First-principles data

rhodium interstitial in amorphous Ge$_{2}$As$_{3}$Se$_{5}$, in the +1 charge state, mean over the most stable site of each cell; DFT-r2SCAN (remark: this method missed its lab check; a learned potential made the glass; the guest binds to a flaw of the glass in some cells); first-neighbour distance of the Rh atom: 2.35 angstrom